Simulation summary

According to HSE06-D3(BJ)//r2SCAN+rVV10, the ligand transfer F* + TiCl4 → Cl* + TiFCl3, which hands Cl to a top Sc atom (originally bonded to 5 F; already with 1 Cl in place of as many F) on ScF3(100) at its fivefold site (1.62 nm² cell) (remark: not checked against measurements) has an adsorption energy before reaction (negative if bound) of -1.24 eV.

According to RPBE//rev-vdW-DF2, the decomposition of SiHCl3* to SiHCl2* + Cl* over Co/Si-terminated CoSi(100) in the presence of coadsorbed CH2CHCH2 (3.4 nm⁻²) (1.17 nm² cell) (remark: the layer rearranges into a higher form than its reference, and a lower one may exist; the barrier may be too high, as the path starts above the reactants' lowest state; the barrier may be too low, as DFT didn't follow the whole path; the reactant is unbound in this method, so this means little) has an E_a from the adsorbed reactant of 0.75 eV.

According to HSE06 on r2SCAN geometries, an O atom (bonded to 1 In, 1 Ga and 1 Zn; 3.55 Å from the defect) at an O vacancy (charge +2; the missing O was bonded to 3 In and 1 Zn; nearest metals Zn at 2.0 Å, In at 2.2 Å, In at 2.6 Å, Zn at 2.8 Å and In at 3.2 Å) in amorphous In-Ga-Zn oxide (In:Ga:Zn = 2:1:2) (remark: such values missed their lab check; a learned potential made the glass) has an electric quadrupole coupling constant C_Q of the O-17 nucleus of 4.44 MHz.

According to PW6B95-D3(BJ)//ωB97X-D3(BJ), the gas-phase ligand transfer Sc(N(CH3)2)3 + Si2H6 -> ScH(N(CH3)2)2 + CH3N(CH3)SiH2SiH3 (remark: not checked against measurements; the saddle lies below the separated products) has a 298 K activation enthalpy for the singlet channel measured from the separated-reactant asymptote of -25.6 kJ mol⁻¹.

According to r2SCAN + transition-state theory, hydrogen interstitial (H_i) in low-density amorphous InGaZnO4, density 4.75 g/cc (168-atom sample no. 6) (remark: a learned potential made the glass; not checked against measurements) has a D(H⁺)/D(D⁺) at 100 °C of 3.7, a D(H⁺)/D(D⁺) at 200 °C of 2.5, a D(H⁺)/D(D⁺) at 300 °C of 2.0 and a D(H⁺)/D(D⁺) at 400 °C of 1.8.

At the DD-PBE0 level, a water molecule added to amorphous indium–gallium oxide (In:Ga = 1:5), either intact or as two hydroxyl groups (at a site beside a void where it rests at charge 0 as two hydroxyls, with O bonded to Ga at 1.97 Å, Ga at 2.12 Å, and O bonded to Ga at 1.93 Å, In at 2.17 Å, Fermi level at the conduction band minimum, against water vapour) (remark: a learned potential made the glass; not checked against measurements, and a related check on crystals missed; without dispersion; one site in one model) shows a defect formation energy, q = 0 of -0.87 eV.

At the r2SCAN on HSE06 geometries level, Ta on Hf's site in HfO2 (Pca21) (charge 0, spin 1/2, about C1 symmetry, nucleus: Hf with 7 O at 2.04 to 2.25 Å, 3.52 Å from the atom with the most spin) (remark: hardly checked against measurements for such a metal; the electron may be partly the host's own; the isotropic part lacks core polarization) shows an isotropic hyperfine coupling constant of ¹⁷⁷Hf of 10.7 MHz and a dipolar ¹⁷⁷Hf hyperfine coupling constant T (A∥ = a_iso + 2T) of -0.32 MHz.

At the rev-vdW-DF2//r2SCAN+rVV10 level, the etch reaction CdF2(s) + 2 HCl(g) → CdCl2(g) + 2 HF(g) of bulk CdF2 crystal (Fm-3m) (remark: only r2SCAN+rVV10 has a lab check's verdict) shows an overall reaction energy, normalized per atom removed of 0.98 eV.

According to RPBE, S diffusing along the Rh(111)/TiN(111) CSL interface (Ti termination) (matched at 16:13 surface cells, rotated by 13.9°, TiN strained by -0.4% and -0.4%) (remark: the same calculation in r2SCAN missed its lab check; an idealized interface; may depend on the cell's width) has an Arrhenius activation energy for diffusion along [-101], including any point-defect formation term of 2.37 eV, an Arrhenius activation energy for diffusion along [1-21], including any point-defect formation term of 2.37 eV, a change in diffusion activation energy from bulk to boundary (direction of lowest activation energy) of 0.30 eV and an activation energy of the triple product sδD_gb minus that of bulk diffusion (easiest direction) of -0.36 eV.

At the r2SCAN+rVV10 level, a perovskite-type SrTiO3/SrZrO3 superlattice with (001) interfaces (3 and 1 cation planes in turn, stress-free, space group Pc) (remark: not checked against measurements; its symmetry isn't settled) shows a largest deviation of O from its ideal lattice site of 0.57 Å.

At the r²SCAN level, an O atom (neighbours Ga at 1.85 Å (which has 4 O), Zn at 1.96 Å (3 O), In at 2.06 Å (5 O), Zn at 2.43 Å (6 O); 2.9 Å from the defect) at an O vacancy holding two H (charge 0; as two H on metals; the missing O was bonded to 1 In and 2 Zn; nearest metals Zn at 2.0 Å, In at 2.0 Å, Zn at 2.3 Å, In at 3.2 Å and Ga at 3.5 Å) in amorphous multicomponent oxide with In, Ga and Zn cations in a mole ratio of 3:1:2 (remark: such values missed their lab check; a learned potential made the glass; the sign means little, as η is near 1) shows an electric quadrupole coupling constant C_Q of the O-17 nucleus of 3.35 MHz and an electric-field-gradient (EFG) asymmetry η of 0.86.

According to HSE06-D3(BJ)//r2SCAN+rVV10, the reaction SiH4(g) → SiH3* + H* (dissociative adsorption; SiH3 goes to the As atom and H to the In atom) at a threefold atom at the trench's edge and the dimer atom that it bears (bare In and bare As) on clean InAs(001)-β2(2×4) (2.96 nm² cell) (remark: r2SCAN+rVV10 missed its lab check on barriers) has an activation energy from the adsorbed state of 1.26 eV, an energy of the transition state above the separated reactants of 0.76 eV, a reverse reaction barrier of 1.37 eV and an E_a,overall (largest energy increase from any state to a later one) of 1.26 eV.

At the r2SCAN ΔSCF level, the O atom (of those within 4 Å) whose 1s level changes most at interstitial H (charge -1) in amorphous In-Ga-Zn oxide (In:Ga:Zn = 2:3:1) (remark: not checked against measurements; a learned potential made the glass; without the cell's charged background, about 0.2 eV higher per unit of positive charge; some sites aren't minima in HSE06; some sites include a lasting rearrangement of the glass; most sites probably have a lower form) shows an avg. ΔBE(O 1s) (32 sites, vs. mean O BE of the defect-free film) of -0.33 eV, a XPS binding-energy shift of O 1s from the oxygen average in the defect-free film (lowest value among 32 sites) of -1.21 eV, an O 1s core-level binding energy shift relative to the O average in the defect-free film (maximum over 32 sites) of 0.55 eV, a mean O 1s binding-energy shift of the 4 sites coordinated by 2 In and 1 Ga, referenced to the mean for O in the defect-free film of -0.44 eV, a mean O 1s binding-energy shift of the 3 sites coordinated by 3 In and 1 Ga, referenced to the mean for O in the defect-free film of -0.31 eV and a mean O 1s binding-energy shift of the 11 sites coordinated by 1 In and 2 Ga, referenced to the mean for O in the defect-free film of -0.30 eV.

At the RPBE on rescaled r2SCAN geometries level, an unsupported (111) film with a thickness of 0.87 nm, made of TiSi2 (Fddd) (with a the shortest axis and c the longest, 14 atomic layers, both faces Si-terminated and cut 0.28 Å above the next Si layer, with 4.4 Cl atoms/nm² adsorbed in an ordered layer on the top face) shows a DOS at E_F per conductor atom of 0.469 states/(eV atom).

At the optB86b-vdW on r2SCAN geometries level, vacancy-mediated Ir diffusion in HfN (Fm-3m) (on N's site, paired with a vacancy of N) (remark: the same calculation in r2SCAN missed its lab check) shows an activation energy of diffusion at a fixed vacancy concentration of 3.28 eV.

At the r2SCAN+rVV10 level, a Sn atom (in ClHOSn; bonded to O and Cl, and to 2 O of the surface) of the adsorbed product of the step O-SnCl3* + H2O → O-SnCl2(OH)* + HCl (earlier: SnCl4 binds at O-H and loses Cl as HCl) on hydroxylated wurtzite ZnO(0001), with 5.6 bridging OH per nm² (coverage 0.92 per nm²) (remark: the slab has an unscreened polarization field; the product may have lower forms) shows a d_Sn-O of 2.09 Å, a d_Sn-Cl of 2.31 Å, a closest Sn–O contact distance to the surface of 1.90 Å, a Sn-O bond length to surface (max) of 2.02 Å and a height above the topmost non-hydrogen atom of the adsorbate-free surface of 1.3 Å.

According to DD-PBE0 on HSE06 geometries, Os substituting for Ga (OsGa) in ZB GaAs (charge 0, spin 1/2, about C3v symmetry, nucleus: As with 4 Ga at 2.45 Å, 6.12 Å from the atom with the most spin, mean of 3 alike) (remark: sensitive to the k-mesh; the isotropic part lacks core polarization) has an A_iso(⁷⁵As) of 60.4 MHz and a b(⁷⁵As) (anisotropic hf term, A∥ = a + 2b) of 2.62 MHz.

According to r2SCAN+rVV10, the reaction Si-O + H2S → Si-SH + H-O of one molecule with one Si-O bond in FSG (SiOF) with 7 at.% F (modeled as Si36F8O68) (at one 1.63 Å bond picked for a low transition state, with the attacked Si bonded to 4 O, and the leaving O to 2 Si at an angle of 132° to the bond) (remark: barely checked against measurements; the glass is a bond-switching model; probably about 0.2 eV too low, to judge by coupled cluster on molecules; the highest of 2 saddles) has a transition-state energy relative to the gas-phase molecule and pristine glass of 1.25 eV and an E_a (from the molecule's lowest state next to the bond) of 1.74 eV.

According to r2SCAN molecular dynamics, one impact of a neutral 25 eV Xe atom on free sheet of graphene (incident along the normal, on a line that passes 1.10 Å from C at the top and 1.11 Å from C at the top, slab at 0 K) (remark: not checked against measurements; one trajectory, not a mean) has a number of slab bonds that remain broken of 0.00.

According to PBEsol on HSE06 geometries, the N–C complex (NC–CSi) in 4H-SiC (4H polytype, charge 0, spin 1/2, on the hexagonal site of C and the quasi-cubic site of Si, about Cs symmetry, nucleus: Si with 4 C at 1.88 to 1.91 Å, 2.66 Å from the atom with the most spin) (remark: the isotropic part lacks core polarization) has a ²⁹Si isotropic hyperfine coupling constant of -48.7 MHz and an anisotropic HF interaction constant b for ²⁹Si (defined by A∥ = a + 2b) of -3.45 MHz.

At the PBEsol on r2SCAN geometries level, V-for-Nb substitution in amorphous NbN (mean over sites) (remark: not checked against measurements; a learned potential made the glass) shows a substitutional formation energy referenced to bulk V and bulk Nb of 0.37 eV.

At the r2SCAN molecular dynamics level, one impact of a neutral 75 eV Ar atom on fluorine-terminated silicon (100) in the 2×1 reconstruction (one F at each end of every dimer) (incident along the normal, on a line that passes 1.31 Å from Si 2.5 Å below the top and 0.63 Å from Si 3.9 Å below the top, slab at 0 K) (remark: one trajectory, not a mean) shows a minimum projectile–F distance along the trajectory of 2.12 Å, a minimum projectile–Si distance along the trajectory of 1.30 Å, a maximum Si recoil energy in the slab of 50.60 eV and a maximum F recoil energy in the slab of 0.31 eV.

According to HSE06 on r2SCAN+rVV10 geometries, ferroelectric Pca21-phase ZrO2 with uncompensated V_O (1.56% of O sites) ((001) film at -2% biaxial strain, Zr32O63 cell, uniform polarization reversal with the polar and spacer layers swapping roles) (remark: not checked against measurements) has a ferroelectric switching barrier of 39.9 meV per formula unit.

According to HSE06 (relaxed in HSE06), amorphous indium gallium zinc oxide (In:Ga:Zn = 1:2:1 in atomic ratio) with interstitial chlorine (at a site where it rests at charge -1 as a chloride ion, with Cl bonded to Zn at 2.27 Å, Zn at 2.57 Å, Fermi level at the conduction band minimum, against ½Cl2) (remark: a learned potential made the glass; not checked against measurements; one site in one model) has a defect formation energy, q = -1 of -0.65 eV.